At the SCAN level, AlNaRbCsH6 (F-43m) (+1% isotropic strain within the (001) plane) shows an energy relative to the unstrained cell of 0.189 meV/atom and a mean in-plane stress, positive in tension of 0.469 GPa.
According to HSE06, Cd2Pb3SeTe4 (R-3m) has a computed band gap of 0.55 eV.
At the HSE06 level, ordered In0.25Ga0.5Al0.25P (I-42m) shows a density of 3.886 g/cm³, a mean distance to the nearest neighbour of 2.390 Å, a lattice constant a of 5.571 Å, a lattice constant c of 11.16 Å and a mean distance from the P site to its 4 nearest neighbours of 2.415 Å.
According to PBEsol, Bi2InTl3Ba4As2 (Cm) has a density of 7.172 g/cm³, a mean distance to the nearest neighbour of 3.073 Å, a lattice constant a of 23.38 Å, a lattice constant b of 4.735 Å, a lattice constant c of 8.248 Å and a β of the conventional cell of 110.6 °.
At the PBEsol level, Ir2Mo (Cmcm) shows a formation energy of -0.35 eV per atom.
According to AM05, AlWS4 (P21/c) has a density of states within about 0.4 eV of the Fermi level of 0.438 states/eV per atom.
At the PBEsol level, CuPt8 (I4/mmm) (remark: without LO-TO splitting) shows a highest zone-center phonon frequency of 191 cm⁻¹.
According to LDA, Nb3Ta2TiN6 (P3m1) has a formation energy of -1.86 eV per atom.